DFT results

| Crystal | Space group | System | Theory | Remark | Result |
|---|---|---|---|---|---|
| single gas-phase pair of neutral V and Sb atoms | - | lowest electronic state found, head-on collision, by centre-of-mass energy | scalar-relativistic MP2 | not checked against measurements | classical turning point at 1 eV 1.984 Å; classical turning point at 3 eV 1.865 Å; classical turning point at 10 eV 1.650 Å; classical turning point at 30 eV 1.408 Å; classical turning point at 100 eV 1.123 Å; classical turning point at 300 eV 0.854 Å |
| CoAl | Pm-3m | freestanding (110) thin film (t = 0.8 nm), 4 atomic layers, with 8.9 H atoms/nm² adsorbed in an ordered layer on the top face, 300 K, current along [001] | RPBE on rescaled PBEsol geometries | not checked against measurements | ballistic-limit G/W 7.27 G₀/nm; area-normalized ballistic conductance 0.694 ×10¹⁵ S/m²; specific ballistic conductance (G/A) divided by its bulk value 1.48; σ/σ_bulk in the constant relaxation time approximation with τ = τ_bulk 1.08; ballistic conductance relative to the clean film along the same crystal direction 0.788 |
| β-Si3N4(0001) covered with NH2 (6.0 nm⁻²) and NH (6.0 nm⁻²) | - | band of the antisymmetric Si-N stretch of NH bonded to two Si (one mode per cell) at the reacting site after the step N-H* + SiMe2(NMe2)2 → N-SiMe2(NMe2)* + HNMe2, 1.5 nm² cell | r2SCAN+rVV10 | the product may have lower forms | mean internuclear distance r of the bonds taking part in the stretch 1.718 Å; longitudinal Cartesian force constant between the bonded atoms 19.8 eV/Å²; portion of the band attributable to the stated motion 67 % |
| the second intermediate in the aqueous cleavage of the Hf-O bond of Hf(OH)3-OHf(OH)3 (a cluster model of HfO2) by acetic acid | - | 3 further explicit waters, etchant at 1 mol/L, a path on which the metal first binds the new group; at this point: with the bond whole and a new group other than water on the metal | ωB97M-V/SMD//B3LYP-D4 | - | Hf–O(leaving group) Wiberg bond index 0.15; net atomic charge of the hafnium centre from intrinsic atomic orbitals 1.73 e; IAO charge q(O) of the leaving atom -0.69 e |
| coherently strained Ta on Os(0001) | - | - | r2SCAN+rVV10 | this method missed its lab check on wetting | energy per atom to add ML 1, referenced to strain-free bulk metal (negative if wetting) 0.00 eV; layer 2 addition energy per atom, relative to the equilibrium bulk metal 0.24 eV; layer 3 addition energy per atom, relative to the equilibrium bulk metal 0.38 eV; γ(1 ML/substrate) − γ(bare substrate), with μ_metal = E_bulk 0.01 J/m²; first-layer binding energy per atom with respect to isolated gas-phase atoms (positive if bound) 8.30 eV; energy per atom for the first ML to go subsurface, under the outermost substrate layer 0.07 eV |
| Al substituting for Co at the Σ11 (113)[1-10] symmetric tilt grain boundary in fluorite CoSi2 | - | one solute atom per 0.94 nm² | DFT (r2SCAN) | not checked against measurements; the host has moments that may be an artifact; the fracture surfaces are metastable | Rice-Wang change in cleavage work per impurity atom (negative when embrittling), impurity at its minimum-energy site on either cleaved surface -1.48 eV; change in ideal work of separation per area, solute in its most stable free-surface site on either side -0.25 J/m²; segregation energy at the free surface for the solute in its preferred site on either fracture surface, zero at a substitutional site in bulk CoSi2 (negative = segregates) -2.36 eV |
| gaseous AlBr2I | - | 10 Pa in 100 Pa of N2 | unimolecular rate theory on PBE0-D3(BJ) | the same calculation in ωB97M-V missed its lab check on main-group rates | log10(k_max / s⁻¹) for total one-step unimolecular decomposition at 100 °C, with k_max an upper bound -30.6; log10(k_max / s⁻¹) for total one-step unimolecular decomposition at 200 °C, with k_max an upper bound -21.5; log10(k_max / s⁻¹) for total one-step unimolecular decomposition at 300 °C, with k_max an upper bound -15.7; log10(k_max / s⁻¹) for total one-step unimolecular decomposition at 400 °C, with k_max an upper bound -11.7 |
| amorphous InGaZnO4 quenched at 270 K/ps | - | Ga atom (with a share of the trapped electrons; neighbours O at 1.84, 1.97 and 1.98 Å; nearest metal In at 2.93 Å; 1.61 Å from the defect) at an O vacancy (charge 0; the missing O was bonded to 1 In, 1 Ga and 1 Zn; nearest metals Ga at 1.6 Å, In at 2.4 Å, Zn at 2.5 Å, Zn at 2.8 Å and In at 3.0 Å) | LAK on r2SCAN geometries | such values missed their lab check; a learned potential made the glass; it may ionize in a larger cell | ⁷¹Ga quadrupolar coupling constant C_Q -18.7 MHz; electric-field-gradient (EFG) asymmetry η 0.50 |
| Si(111) surface with each topmost Si atom bonded to one H atom | - | etch step (*Si)SiI3 + H2O(g) → *SiH + SiI3(OH)(g) (H2O breaking the last Si-Si back bond), 1.15 nm² cell | rev-vdW-DF2//r2SCAN+rVV10 | r2SCAN+rVV10 missed its lab check on barriers; a lower path may exist | reaction barrier measured from the adsorbed initial state 1.81 eV; transition state energy ETS referenced to the free reactants 1.60 eV; ΔE‡_rev (adsorbed products → TS) 2.33 eV; overall reaction barrier, taken as the greatest climb from any state to a later one on the energy profile including desorption 1.81 eV |
| an extra Y atom in amorphous Si3N4 | - | charge +1, mean over cells | DFT (r2SCAN) | not checked against measurements; a learned potential made the glass; the guest binds to a flaw of the glass in some cells; a lower path may be missing | energy barrier to migrate 10 Å from the most stable site 5.89 eV |
| LaMgAg | P-62m | r2SCAN structure | r2SCAN + Boltzmann transport with a constant mean free path | not checked against measurements | orbital MR (B ⊥ I, Bλ = 100 T nm, three-axis average) 2.2 %; orbital MR (B ⊥ I, Bλ = 1000 T nm, three-axis average) 64 %; ordinary (orbital) longitudinal magnetoresistance averaged over three axes at a field–mean-free-path product of 100 T nm 1.3 %; ordinary (orbital) longitudinal magnetoresistance averaged over three axes at a field–mean-free-path product of 1000 T nm 25 % |
| gaseous Rh(CO)3⁺ | - | singlet, cation of: tricarbonylrhodium | ωB97X-D3(BJ) | - | center-to-ligand d_min(Rh–C) 1.852 Å; maximum centre-to-ligand Rh–C distance 1.988 Å; smallest C–Rh–C bond angle 89 degrees; largest C–Rh–C bond angle 178 degrees |
| gas-phase reaction AuCl(PEt3) → AuCl + PEt3 | - | - | a collision-limit estimate on ωB97M-V//PBE0-D3(BJ) | not checked against measurements | upper-bound log10 k(p→∞) at 200 °C, with k in s⁻¹ -13.8; upper-bound log10 k(p→∞) at 300 °C, with k in s⁻¹ -8.1; upper-bound log10 k(p→∞) at 400 °C, with k in s⁻¹ -4.2 |
| cubic BAs | F-43m | C on As's site next to interstitial H, in its lowest form at each charge | DD-r2SCAN | not checked against measurements | trap level Et − Ev (0/1-) 1.10 eV; rate of change with pressure of ET − EV for the (0/-1) level 9 meV/GPa; pressure coefficient of the depth of the (0/-1) charge transition level below the conduction band edge -16 meV/GPa |
| single Si vacancy at the mixed Sc/Si-terminated ScSi(001) surface (CrB type) | - | ideal cut | r2SCAN + transition-state theory with r2SCAN vibrations | this method missed its lab check on pure metals' adatoms; may include the magnetism of the slab's underside; uses lower magnetic states in which it wasn't relaxed | lg D_defect (D in cm²/s, 300 °C, ⊥ [100]) -19.9; log10 [δ_sD_s (cm³/s)] across [100], 100 °C, stoichiometric compound -48.8; log10 [δ_sD_s (cm³/s)] across [100], 300 °C, stoichiometric compound -35.0; log10 [δ_sD_s (cm³/s)] across [100], 400 °C, stoichiometric compound -31.2 |
| methylated amorphous SiO2 (a model of SiOCH), with 2.8 Si-CH3 and 1.4 OH per nm² | - | reaction O-H* + AlCl3 → O-AlCl2* + HCl at a full inhibitor layer of (dimethylamino)trimethylsilane (bound by SiMe3(NMe2) + H* → SiC3H9* + C2H7N; 0.7 per nm²), 1.45 nm² cell | ωB97M-V//r2SCAN+rVV10 | not checked against measurements; from a constrained structure, not a true saddle; one patch of a glass that a learned potential made; the slab may have a lower form | ΔETS (vs. separated reactants) 0.66 eV; energy barrier with respect to the adsorbed state 1.92 eV; transition-state energy difference between the inhibited and uninhibited surfaces (inhibited − uninhibited, each at its best site) 1.23 eV |
| Al at the Σ7 (0001) twist GB in hcp Ru | - | one solute atom per 1.33 nm² | DFT (PBEsol) | the same calculation in r2SCAN missed its lab check | minimum segregation energy over all sites, relative to a substitutional site in bulk Ru (negative if bound) -0.58 eV |
| gaseous GaF3(OMe2) | - | name: (dimethyl ether)trifluorogallium | ωB97M-V without VV10//ωB97X-D3(BJ) | - | magnitude of the dipole moment 5.91 D |
| cyclo[CH2CH2CHCHCH2CHCHCH](ads) + O(ads) → cyclo[CCH2CH2CHCHCH2CHCH](ads) + OH(ads) on Rh(211) | - | - | rev-vdW-DF2 | this method missed its lab check | activation barrier with respect to the separately adsorbed reactants 1.17 eV |
| initially clean Al(100) after adsorption of 3.1 F atoms per nm² | - | 1.27 nm² cell | rev-vdW-DF2//r2SCAN+rVV10 | a rebuilt layer, which a real surface needn't reach; r2SCAN+rVV10 missed its lab check on level shifts | Φ 4.64 eV; Δφ vs. the unmodified surface 0.20 eV |
| anatase-structured TiO2 | - | (001) film at -3% biaxial strain, space group I41/amd, the ideal anatase cell's axes a ≤ b | r2SCAN+rVV10 | not checked against measurements | cell parameter a 3.662 Å; cell parameter along the b axis 3.662 Å; unit cell parameter c 9.999 Å; volume per f.u. 33.52 Å3 |
| Σ9 (111)/(-1-15)[1-10] asymmetric tilt grain boundary in rock-salt TiC | - | - | r2SCAN + Landauer transport | this method missed its lab check on pure metals' clean boundaries | area-specific resistance 19.8 fΩ m²; mean probability of electron backscattering into the (111) grain for incidence from that grain 86.9 %; mean probability of electron backscattering into the (-1-15) grain for incidence from that grain 86.1 %; G/A (Landauer) 0.04372 ×10¹⁵ S/m² |
| ZrO2 | Pca2_1 | interstitial Au atom (Au_i) | DD-RSH-CAM | a lower state may be missing; spin-orbit coupling matters here, and is left out; the carriers may be the host's own; less sure for a partly filled d or f shell; the guest may have taken a host atom's site; this method missed its lab check | trap level Et − Ev (1+/1-) 4.10 eV; trap depth Ec − Et (1+/1-) 2.36 eV |
| gas-phase electron-impact dissociative ionization InF3(CO) + e⁻ → CO⁺ + InF3 + 2e⁻ | - | - | ωB97M-V//ωB97X-D3(BJ) | not checked against measurements | thermochemical onset at 0 K 14.68 eV |